DFT results

According to HSE, a vacancy of Si next to a vacancy of Si in diamond cubic Si in Fd-3m (in its lowest form at each charge) (remark: the spin is unsure; a charge isn't stable at this strain) has a transition level above the valence band top at -2% biaxial strain in the (001) plane in the most favourable orientation (0/-1) of 0.950 eV.

At the HSE level, the point defect Vac_Ga in 3C-gallium phosphide (lowest-energy configuration for each charge state) (remark: it may have changed its form; not checked against measurements) shows a transition level above the valence band top at -2% biaxial strain in the (001) plane in the most favourable orientation (-1/-2) of 0.799 eV.